{"formula": "cubic Rh7Au", "sg": "Fm-3m", "xc": "hybrid DFT (HSE06)", "calculated band gap [eV]": 0.00}
{"formula": "monoclinic AlGaS2Se", "sg": "Cm", "xc": "DFT-PBEsol", "volume per atom [Å3/atom]": 22.4}
{"formula": "cubic NiAuAgIn", "sg": "F-43m", "xc": "DFT (r2SCAN)", "enthalpy of formation [eV atom⁻¹]": -0.01}
{"formula": "orthorhombic Hf2TiSiO8", "sg": "Cmm2", "xc": "DFT-PBEsol", "remark": "doubtful", "electron effective mass [mₑ]": 1.37}
{"formula": "trigonal Ni2AgCuAl6", "sg": "P3m1", "xc": "MACE-MPA-0 (machine-learned potential)", "bulk modulus K [GPa]": 112}
{"formula": "Sc6TeSe", "sg": "Amm2", "case": "+2% biaxial strain in the (001) plane", "xc": "DFT (r2SCAN)", "volume per atom [Å3/atom]": 23.1}
{"formula": "tetragonal Rb2AgF5", "sg": "P4/mmm", "case": "-1.5% uniaxial strain along [100]", "xc": "DFT (LDA)", "volume per atom [Å3/atom]": 16.8}
{"formula": "tetragonal GdCoPb5", "sg": "P4/mmm", "xc": "LDA+U", "magnetic moment [μB per atom]": 1.08}